DFT results

| formula | symmetry | method | E$_f$ [eV atom⁻¹] |
|---|---|---|---|
| BiPd | #221 | PET-MAD-S 1.6 (machine-learned potential) | -0.18 |